Computed values

r2SCAN+rVV10 run on tetragonal BaIrGe3 (I4mm) finished: N(E) within ~0.4 eV of EF = 0.372 states/eV per atom
PBEsol+DMFT run on Co4InS8 (F-43m) finished: largest paramagnetic-state d-shell local moment at long times = 0.141 Bohr magnetons, largest unscreened (instantaneous) d-shell local moment = 1.321 Bohr magnetons
DFT-r2SCAN run on tetragonal WFePt2 (P4/mmm) finished: formation energy per atom = -0.28 eV atom⁻¹
rSCAN run on rhombohedral Bi8Se5Cl (R-3m), long dopant–dopant distance finished: calculated energy gap between occupied and unoccupied states = 0.000 eV
AM05 run on rhombohedral SrAu3 (R-3m), (11-20) facet, slab thickness = 4.7 Å finished: surface energy per unit area = 0.98 J/m2
BEEF-vdW run on tetragonal SrIn8 (I4/mmm), (100) facet, slab thickness = 9.8 Å (remark: doubtful: it includes the strain energy of another functional's geometry) finished: surface energy per unit area = 0.41 J/m2
HSE06+D3(BJ) run on Hf3SSe3Te2 (P3m1), Sb substituting for S, 1 in 4 finished: N(E) within ~0.4 eV of EF = 0.151 states/eV per atom
EV93 run on tetragonal NbNi2Al5 (I4/mmm), (100) facet, slab thickness = 9.8 Å (remark: doubtful) finished: N(E) within ~0.2 eV of EF = 0.349 states/eV per atom